Simulation summary

According to LC-ωPBE + transition-state theory with a kT/h prefactor, an O vacancy near the interface of SiO2 on the (0001) and (000-1) faces of 4H-SiC (5.6 Å into the amorphous SiO2 from interface 2, the C face, (000-1), of 4H-SiC against SiO2, total charge 0, reaction: Si-Si + a free H atom → Si• + H-Si, or a bridge of H) (remark: one path at one site in one model; not checked against measurements) has a log10(k_forward [s⁻¹]), ZPE included, at 125 °C of 10.6, a log10(k_forward [s⁻¹]), ZPE included, at 400 °C of 11.8, a log10(k_rev/s⁻¹) with zero-point energy correction at 125 °C of -0.8 and a log10(k_rev/s⁻¹) with zero-point energy correction at 400 °C of 5.0.

According to r²SCAN+rVV10 + transition-state theory with a kT/h prefactor, a normal Ge-O bond in the near-interface region of the Al2O3/Ge(001) stack (0.1 Å into the amorphous Al2O3 from interface 1, the upper (001) face of Ge against Al2O3, total charge 0, reaction: Ge-O + H2 → Ge-H + H-O) (remark: one path at one site in one model; not checked against measurements) has a log10(k_forward [s⁻¹]), ZPE included, at 125 °C of 3.0, a log10(k_forward [s⁻¹]), ZPE included, at 400 °C of 7.3, a log10(k_rev/s⁻¹) with zero-point energy correction at 125 °C of 7.0 and a log10(k_rev/s⁻¹) with zero-point energy correction at 400 °C of 9.7.

At the RPBE + transition-state theory with a kT/h prefactor level, an O dangling bond (backed by two Hf) near the interface of amorphous HfO2 on monolayer WS2 (1.5 Å into the amorphous HfO2 from interface 2, total charge 0, reaction: O-H → bare O + H on a nearby anion) (remark: one path at one site in one model; not checked against measurements) shows a log10(k_forward [s⁻¹]), ZPE included, at 125 °C of 9.2 and a log10(k_forward [s⁻¹]), ZPE included, at 400 °C of 10.9.

At the HISS + transition-state theory with a kT/h prefactor level, a regular As-As bond near the interface of Al2O3 on As-terminated GaAs(001) (1.0 Å into the GaAs from interface 1, the upper As-terminated (001) face of GaAs against Al2O3, total charge +1, reaction: among the atoms of As-H-As, a step that breaks As-As and As-H and forms As-As and As-H) (remark: one path at one site in one model; a more direct path may be much lower; a lower spin state wasn't relaxed; not checked against measurements) shows a log10(k_forward [s⁻¹]), ZPE included, at 125 °C of -0.8, a log10(k_forward [s⁻¹]), ZPE included, at 400 °C of 5.1, a log10(k_rev/s⁻¹) with zero-point energy correction at 125 °C of -4.7 and a log10(k_rev/s⁻¹) with zero-point energy correction at 400 °C of 2.7.

At the HSE06 + transition-state theory with a kT/h prefactor level, an ordinary Hf-O bond near the o-phase HfO2(100)/a-SiO2 interface (0.6 Å into the orthorhombic HfO2 from interface 1, total charge 0, reaction: Hf-O + HF → Hf-F + H-O) (remark: one path at one site in one model; not checked against measurements) shows a log10(k_forward [s⁻¹]), ZPE included, at 125 °C of 7.9, a log10(k_forward [s⁻¹]), ZPE included, at 400 °C of 10.2, a log10(k_rev/s⁻¹) with zero-point energy correction at 125 °C of 6.1 and a log10(k_rev/s⁻¹) with zero-point energy correction at 400 °C of 9.1.

According to HSE06 + transition-state theory with a kT/h prefactor, the O_2Ge≡Si• center near the SiO2/Ge(001) interface (1.1 Å into the amorphous SiO2 from interface 2, total charge 0, reaction: Si• + HCl → Si-Cl + H) (remark: one path at one site in one model; not checked against measurements) has a log10(k_forward [s⁻¹]), ZPE included, at 125 °C of 9.1 and a log10(k_forward [s⁻¹]), ZPE included, at 400 °C of 10.9.

At the r²SCAN+rVV10 + transition-state theory with a kT/h prefactor level, a Si dangling bond (backed by two Si and one O) near the interface of SiO2 on Si(001) under 1.5% biaxial compression (0.7 Å into the Si from interface 2, total charge 0, reaction: Si• + H2 → Si-H + H) (remark: one path at one site in one model; the released atom ends up bonded, not free; the same calculation in HSE06 missed its lab check) shows a log10(k_forward [s⁻¹]), ZPE included, at 125 °C of 9.6, a log10(k_forward [s⁻¹]), ZPE included, at 400 °C of 11.2, a log10(k_rev/s⁻¹) with zero-point energy correction at 125 °C of 9.5 and a log10(k_rev/s⁻¹) with zero-point energy correction at 400 °C of 11.1.

At the HSE06 + transition-state theory with a kT/h prefactor level, an N vacancy near the Si3N4/polar-Al0.25Ga0.75N interfaces (1.8 Å into the amorphous Si3N4 from interface 2, the N face, (000-1), of Al0.25Ga0.75N against Si3N4, total charge +2, reaction: H in the N vacancy → the vacancy + H on a nearby anion) (remark: one path at one site in one model; not checked against measurements) shows a log10(k_forward [s⁻¹]), ZPE included, at 125 °C of -25.8, a log10(k_forward [s⁻¹]), ZPE included, at 400 °C of -9.7, a log10(k_rev/s⁻¹) with zero-point energy correction at 125 °C of -2.2 and a log10(k_rev/s⁻¹) with zero-point energy correction at 400 °C of 4.2.

According to RPBE + transition-state theory with a kT/h prefactor, a near-interface Si dangling bond with one Si–Si and two Si–O back bonds in a stack of SiO2 on Si0.75Ge0.25(110) coherently strained to Si (1.4 Å into the amorphous SiO2 from interface 1, total charge 0, reaction: Si-H + HCl → Si-Cl + H2) (remark: one path at one site in one model; not checked against measurements) has a log10(k_forward [s⁻¹]), ZPE included, at 125 °C of -2.2 and a log10(k_forward [s⁻¹]), ZPE included, at 400 °C of 4.2.

At the HSE06+D3(BJ) + transition-state theory with a kT/h prefactor level, an O vacancy near the interface of amorphous Al2O3 on monolayer MoS2 (3.7 Å into the amorphous Al2O3 from interface 1, total charge +1, reaction: H in the O vacancy → the vacancy + H on a nearby anion) (remark: one path at one site in one model; not checked against measurements) shows a log10(k_forward [s⁻¹]), ZPE included, at 125 °C of -25.5, a log10(k_forward [s⁻¹]), ZPE included, at 400 °C of -9.6, a log10(k_rev/s⁻¹) with zero-point energy correction at 125 °C of 11.0 and a log10(k_rev/s⁻¹) with zero-point energy correction at 400 °C of 12.0.

At the HSE06 + transition-state theory with a kT/h prefactor level, a normal Si-N bond in the near-interface region of the Si3N4/Si(001) stack (0.5 Å into the Si from interface 1, total charge 0, reaction: among the atoms of Si-N + HF, a step that breaks F-H and forms Si-F and N-H) (remark: one path at one site in one model; a more direct path may be much lower; not checked against measurements) shows a log10(k_forward [s⁻¹]), ZPE included, at 125 °C of 6.3, a log10(k_forward [s⁻¹]), ZPE included, at 400 °C of 9.2, a log10(k_rev/s⁻¹) with zero-point energy correction at 125 °C of 5.3 and a log10(k_rev/s⁻¹) with zero-point energy correction at 400 °C of 8.6.

According to r²SCAN + transition-state theory with a kT/h prefactor, a normal As–As bond in the vicinity of the In0.5Ga0.5As(001)/Al2O3 interface (In0.5Ga0.5As with As termination) (1.2 Å into the In0.5Ga0.5As from interface 1, the upper As-terminated (001) face of In0.5Ga0.5As against Al2O3, total charge 0, reaction: among the atoms of As-As + HCl, a step that breaks As-As and As-H and forms As-As and As-H) (remark: one path at one site in one model; a more direct path may be much lower; not checked against measurements) has a log10(k_forward [s⁻¹]), ZPE included, at 125 °C of -6.7, a log10(k_forward [s⁻¹]), ZPE included, at 400 °C of 1.5, a log10(k_rev/s⁻¹) with zero-point energy correction at 125 °C of -16.5 and a log10(k_rev/s⁻¹) with zero-point energy correction at 400 °C of -4.3.

At the RPBE + transition-state theory with a kT/h prefactor level, an unbroken Si–O bond near the interface of HfO2/SiO2 on (110) silicon (1.0 Å into the amorphous SiO2 from interface 1, the upper (110) face of Si against SiO2, total charge 0, reaction: among the atoms of Si-O + H2O, a step that breaks O-H and forms O-H, O-Hf and Si-O) (remark: one path at one site in one model; a more direct path may be much lower; may include a change elsewhere in the stack; not checked against measurements) shows a log10(k_forward [s⁻¹]), ZPE included, at 125 °C of 5.5, a log10(k_forward [s⁻¹]), ZPE included, at 400 °C of 8.8, a log10(k_rev/s⁻¹) with zero-point energy correction at 125 °C of 10.6 and a log10(k_rev/s⁻¹) with zero-point energy correction at 400 °C of 11.8.

At the r²SCAN+rVV10 + transition-state theory with a kT/h prefactor level, a Ga dangling bond back-bonded to three N atoms near the SiO2/GaN(1-100) interface (0.7 Å into the GaN from interface 2, total charge 0, reaction: Ga• + HF → Ga-F + H) (remark: one path at one site in one model; an end point may not be fully relaxed; more than one step, with one saddle converged; not checked against measurements) shows a log10(k_forward [s⁻¹]), ZPE included, at 125 °C of -1.0, a log10(k_forward [s⁻¹]), ZPE included, at 400 °C of 4.9, a log10(k_rev/s⁻¹) with zero-point energy correction at 125 °C of 5.5 and a log10(k_rev/s⁻¹) with zero-point energy correction at 400 °C of 8.8.

At the r²SCAN + transition-state theory with a kT/h prefactor level, a Ga dangling bond back-bonded to three N atoms near the HfO2/GaN(0001) interface (0.7 Å into the GaN from interface 1, the Ga face, (0001), of GaN against HfO2, total charge 0, reaction: Ga-H + HF → Ga-F + H2) (remark: one path at one site in one model; not checked against measurements) shows a log10(k_forward [s⁻¹]), ZPE included, at 125 °C of 4.2, a log10(k_forward [s⁻¹]), ZPE included, at 400 °C of 8.0, a log10(k_rev/s⁻¹) with zero-point energy correction at 125 °C of -2.4 and a log10(k_rev/s⁻¹) with zero-point energy correction at 400 °C of 4.1.

According to r²SCAN + transition-state theory with a kT/h prefactor, a Ga dangling bond back-bonded to three As atoms near the HfO2/GaAs(110) interface (1.0 Å into the GaAs from interface 1, the upper (110) face of GaAs against HfO2, total charge +1, reaction: Ga-H + H on an anion → bare Ga + H2) (remark: one path at one site in one model; the reactants have a lower arrangement; not checked against measurements) has a log10(k_forward [s⁻¹]), ZPE included, at 125 °C of 9.2 and a log10(k_forward [s⁻¹]), ZPE included, at 400 °C of 10.9.